a free-standing (110) film of 6 cation layers cut from tetragonal (P42/nmc) ZrO2, indexed on a 3.6 × 3.6 × 5.2 Å cell, with 1 H2O taken up on each face per 26 Å² cell | LDA on r2SCAN+rVV10 geometries (remark: not checked against measurements; it may have no barrier to the lower form; only metastable) | relative energy (references: bulk monoclinic P21/c and free H₂O, 0 K): 251.5 meV per cation
unsupported (1̄01) nanosheet comprising 8 cationic layers of m-Hf₀.₅Zr₀.₅O₂ (P21/c), Hf and Zr in alternate planes, with 5 H2O taken up on each face per 35 Å² cell | r2SCAN+rVV10 (remark: not checked against measurements) | relative energy (references: bulk monoclinic P21/c and free H₂O, 0 K): -247.7 meV per cation
vacuum-separated HfO₂ (100) slab containing 6 cation planes and constructed from the antipolar orthorhombic structure (space group Pbca), indexed on a 10.0 × 5.2 × 5.0 Å cell, with 1 H2O taken up on each face per 26 Å² cell | HSE06 on r2SCAN+rVV10 geometries (remark: not checked against measurements) | relative energy (references: bulk monoclinic P21/c and free H₂O, 0 K): 287.2 meV per cation | energy of the uncleaved crystal above the bulk monoclinic phase (space group P21/c): 57.8 meV per cation